Simulation summary

Compound, Symmetry, Theory, Result
SnMgPAs, R3m, MACE-MPA-0 (machine-learned potential), C44 7.74 GPa; polycrystalline Poisson's ratio ν (Hill average) 0.367; longitudinal sound speed in the polycrystalline material 4.131 km s⁻¹; polycrystalline transverse sound velocity 1.895 km s⁻¹; Debye temperature from elastic constants 212.1 K
In3Ga2Al2P7, I-4m2, PET-MAD-S 1.6+D3(BJ) (machine-learned potential), "C44 53.01 GPa; polycrystalline Poisson's ratio ν (Hill average) 0.273; theoretical Vickers hardness (H_v, empirical model) 6.090 GPa; longitudinal sound speed in the polycrystalline material 5.662 km s⁻¹; polycrystalline transverse sound velocity 3.165 km s⁻¹; Debye temperature from elastic constants 373.1 K"
Pt2Zr4CN, P-3m1, PET-OMat-S (machine-learned potential), C44 66.32 GPa; polycrystalline Poisson's ratio ν (Hill average) 0.364; longitudinal sound speed in the polycrystalline material 4.824 km s⁻¹; polycrystalline transverse sound velocity 2.231 km s⁻¹; Debye temperature from elastic constants 295.9 K
SnBaRb2I6, R3, PBEsol, C44 5.27 GPa; highest phonon frequency at q = 0 for the cell used in the calculation 106.2 cm-1; polycrystalline Poisson's ratio ν (Hill average) 0.379; longitudinal sound speed in the polycrystalline material 2.169 km s⁻¹; polycrystalline transverse sound velocity 0.959 km s⁻¹; Debye temperature from elastic constants 88.11 K
ZrRuTe, F-43m, WC, C44 61.78 GPa; polycrystalline Poisson's ratio ν (Hill average) 0.315; longitudinal sound speed in the polycrystalline material 5.306 km s⁻¹; polycrystalline transverse sound velocity 2.757 km s⁻¹; Debye temperature from elastic constants 334.2 K
ScLaRb2S4, P-3m1, PET-MAD-S 1.6 (machine-learned potential), C44 25.39 GPa; polycrystalline Poisson's ratio ν (Hill average) 0.248; longitudinal sound speed in the polycrystalline material 4.657 km s⁻¹; polycrystalline transverse sound velocity 2.694 km s⁻¹; Debye temperature from elastic constants 294.9 K
ZnMgGe, F-43m, PBEsol, C44 31.31 GPa; ħω_p (directional average) 4.281 eV; direction-averaged resistivity scaling figure of merit (ρ_0λ) 23.28 10⁻¹⁶ Ω m²; polycrystalline Poisson's ratio ν (Hill average) 0.316; longitudinal sound speed in the polycrystalline material 4.464 km s⁻¹; polycrystalline transverse sound velocity 2.314 km s⁻¹
CaRhAs, P-6m2, SevenNet-l3i5 (machine-learned potential), C44 26.63 GPa; polycrystalline Poisson's ratio ν (Hill average) 0.387; longitudinal sound speed in the polycrystalline material 4.335 km s⁻¹; polycrystalline transverse sound velocity 1.860 km s⁻¹; Debye temperature from elastic constants 226.1 K